With ωB97M-V//ωB97X-D3(BJ), we obtain for the gas-phase dissociative ionization e⁻ + BiOCl → BiCl⁺ + O + 2 e⁻ (remark: not checked against measurements) a 0 K thermochemical limit for the reaction of 11.43 eV. Calculations on an O atom (neighbours Ga at 1.81 Å (which has 4 O), Ga at 1.84 Å (4 O), Ga at 2.12 Å (5 O); H at 2.09 Å; 2.09 Å from the defect) at interstitial H (charge 0; as H on metal; nearest metals Ga at 2.0 Å, Ga at 2.1 Å, Ga at 2.3 Å, Ga at 2.5 Å and Ga at 3.0 Å) in amorphous Ga-Zn oxide (Ga:Zn = 5:1) with r2SCAN (remark: a learned potential made the glass; this form is never the stable one in HSE06) yield a one-third of the trace of the ¹⁷O hyperfine tensor of -50.0 MHz, a ¹⁷O hyperfine tensor eigenvalue closest to zero of -23.0 MHz, a ¹⁷O hyperfine tensor eigenvalue of second-largest magnitude of -24.0 MHz and a principal ¹⁷O HFCC (largest in magnitude) of -101 MHz.